When a neutral Y vacancy (site 2 of 2) in cubic Y2O3 in Ia-3 (40-atom cell) is calculated with PBE, the mean outward shift of the defect site's first shell of neighbours is 0.318 Å and the largest shift of a host atom is 0.333 Å.
When a neutral Zr-on-Ti antisite (site 2 of 3) in ZrTi3Si4 in Pm (32-atom cell) is calculated with PBE, the mean outward shift of the defect site's first shell of neighbours is 0.053 Å and the largest shift of a host atom is 0.073 Å.
We ran PBE on a neutral Na-on-Li antisite in tetragonal Cl₈Li₂MnNa₄ in I4/mmm (30-atom cell) and found that its mean outward shift of the defect site's first shell of neighbours is 0.103 Å and its largest shift of a host atom is 0.141 Å.
When a neutral O vacancy defect (site 4 of 5) in rhombohedral MgO₅Zn₄ in R3m (30-atom cell) is calculated with PBE, the mean outward shift of the defect site's first shell of neighbours is -0.180 Å and the largest shift of a host atom is 0.250 Å.
We ran PBE on a neutral Ti vacancy in ε-Ti2N in P42/mnm (24-atom cell) and found that its mean outward shift of the defect site's first shell of neighbours is 0.026 Å and its largest shift of a host atom is 0.110 Å.
When a neutral Ta vacancy defect in cubic C₄SiTa₃ in P4̄3m (32-atom cell) is calculated with PBEsol, the mean outward shift of the defect site's first shell of neighbours is 0.204 Å and the largest shift of a host atom is 0.210 Å.
We ran PBEsol on a neutral Cu vacancy defect in tetragonal CuO in P4₂/mmc (32-atom cell) and found that its mean outward shift of the defect site's first shell of neighbours is 0.173 Å and its largest shift of a host atom is 0.177 Å.
When a neutral Se vacancy defect in rhombohedral BeS₃SeZn₃ in R3m (32-atom cell) is calculated with PBEsol, the mean outward shift of the defect site's first shell of neighbours is -0.260 Å and the largest shift of a host atom is 0.505 Å.
We ran PBEsol on a neutral Al vacancy defect (next to 4 Al and 3 Rh) in hexagonal Al₅Rh₂ in P6₃/mmc (28-atom cell) and found that its mean outward shift of the defect site's first shell of neighbours is -0.032 Å and its largest shift of a host atom is 0.107 Å.
We ran PBE on a neutral Al vacancy defect (8-fold site) in tetragonal Al₂C₂Ti₃Y₃ in P4mm (30-atom cell) and found that its mean outward shift of the defect site's first shell of neighbours is 0.007 Å and its largest shift of a host atom is 0.236 Å.
When a neutral Y vacancy defect in AlB2-type B₂Y in P6/mmm (24-atom cell) is calculated with PBE, the mean outward shift of the defect site's first shell of neighbours is -0.001 Å and the largest shift of a host atom is 0.037 Å.
When a neutral P-on-Ga antisite (next to 1 As and 3 P) in CuPt-ordered AsGa₂P (28-atom cell) is calculated with PBE, the mean outward shift of the defect site's first shell of neighbours is 0.049 Å and the largest shift of a host atom is 0.092 Å.
When a neutral In-on-Al antisite in monoclinic AlGa₂InP₄ in Cm (32-atom cell) is calculated with PBEsol, the mean outward shift of the defect site's first shell of neighbours is 0.121 Å and the largest shift of a host atom is 0.142 Å.
When a neutral As-on-Ge antisite in trigonal AsGeNZn in P3m1 (36-atom cell) is calculated with PBE, the mean outward shift of the defect site's first shell of neighbours is 0.085 Å and the largest shift of a host atom is 0.085 Å.
We ran PBEsol on a neutral C vacancy defect in tetragonal CSn in I4̄m2 (under -1.5% of biaxial strain in the (001) plane, 32-atom cell) and found that its mean outward shift of the defect site's first shell of neighbours is -0.093 Å and its largest shift of a host atom is 0.241 Å.
When a neutral Zn-on-In antisite in InGaZnO4 in Imma (28-atom cell) is calculated with r2SCAN, the mean outward shift of the defect site's first shell of neighbours is -0.071 Å and the largest shift of a host atom is 0.076 Å.
When a neutral Ge-on-Si antisite (site 2 of 3) in rhombohedral GeSi₇ in R3 (32-atom cell) is calculated with PBEsol, the mean outward shift of the defect site's first shell of neighbours is 0.045 Å and the largest shift of a host atom is 0.060 Å.
We ran LDA on a neutral Ti-on-W antisite (site 1 of 2) in orthorhombic HfSi₄TiW₂ in Pmm2 (32-atom cell) and found that its mean outward shift of the defect site's first shell of neighbours is 0.022 Å and its largest shift of a host atom is 0.026 Å.
We ran r2SCAN on a neutral O vacancy (3-fold site) in MgTiO3 in C2/m (30-atom cell) and found that its mean outward shift of the defect site's first shell of neighbours is 0.113 Å and its largest shift of a host atom is 0.150 Å.
When a neutral As vacancy defect in rhombohedral AlAsGaSb in R3m (28-atom cell) is calculated with PBE, the mean outward shift of the defect site's first shell of neighbours is -0.181 Å and the largest shift of a host atom is 0.846 Å.
When a neutral Al vacancy defect (site 2 of 8) in rhombohedral Al₈AsP₇ in R3m (48-atom cell) is calculated with PBE, the mean outward shift of the defect site's first shell of neighbours is -0.046 Å and the largest shift of a host atom is 0.085 Å.
We ran PBE on a neutral Al vacancy defect (6-fold site) in orthorhombic Al₄Bi₂O₉ in Pbam (30-atom cell) and found that its mean outward shift of the defect site's first shell of neighbours is 0.306 Å and its largest shift of a host atom is 0.674 Å.
We ran PBEsol on a neutral Si-on-Ge antisite in GeSi11 in P3m1 (48-atom cell) and found that its mean outward shift of the defect site's first shell of neighbours is -0.034 Å and its largest shift of a host atom is 0.042 Å.
We ran PBEsol on a neutral P-on-As antisite (next to 2 Al and 2 Ga) in GaAl3P2As2 in P1 (32-atom cell) and found that its mean outward shift of the defect site's first shell of neighbours is -0.066 Å and its largest shift of a host atom is 0.070 Å.
When a neutral N vacancy defect (next to 6 Ti) in trigonal N₃Ti₂Zr in P3̄m1 (24-atom cell) is calculated with PBEsol, the mean outward shift of the defect site's first shell of neighbours is 0.073 Å and the largest shift of a host atom is 0.073 Å.
We ran PBEsol on a neutral K vacancy defect (next to 4 Ag, 4 Se and 1 Te) in tetragonal Ag₂K₂SeTe in P4mm (24-atom cell) and found that its mean outward shift of the defect site's first shell of neighbours is -0.064 Å and its largest shift of a host atom is 0.179 Å.
When a neutral Ge-on-Si antisite (next to 2 Ge and 2 Sn) in monoclinic GeSi₄Sn in P2₁ (24-atom cell) is calculated with r2SCAN, the mean outward shift of the defect site's first shell of neighbours is 0.034 Å and the largest shift of a host atom is 0.036 Å.
We ran PBE on a neutral C vacancy defect (site 1 of 3) in orthorhombic BC₅Li in Amm2 (28-atom cell) and found that its mean outward shift of the defect site's first shell of neighbours is 0.083 Å and its largest shift of a host atom is 0.171 Å.
We ran rVV10 on a neutral Te vacancy in W2Se3Te in P-3m1 (36-atom cell) and found that its mean outward shift of the defect site's first shell of neighbours is -0.162 Å and its largest shift of a host atom is 0.183 Å.
We ran PBEsol on a neutral Rh vacancy defect in orthorhombic Al₃CoRhRu in Amm2 (24-atom cell) and found that its mean outward shift of the defect site's first shell of neighbours is -0.028 Å and its largest shift of a host atom is 0.085 Å.
We ran r2SCAN on a neutral Si-on-C antisite (next to 4 Si) in WSiC2 in P3m1 (32-atom cell) and found that its mean outward shift of the defect site's first shell of neighbours is 0.300 Å and its largest shift of a host atom is 0.568 Å.
We ran r2SCAN on a neutral Mg vacancy defect (site 1 of 2) in rhombohedral MgO₃Zn₂ in R3 (24-atom cell) and found that its mean outward shift of the defect site's first shell of neighbours is 0.215 Å and its largest shift of a host atom is 0.232 Å.